Simulation summary

* diamond cubic Si in Fd-3m, Al on Si's site next to interstitial C, net spin 1 μB at charge 0 and 0 μB at charge -1, in a metastable form at charge -1: HSE06 (remark: such values missed their lab check) FWHM at 0 K of the luminescence from hole capture by a centre of charge -1 0.13 eV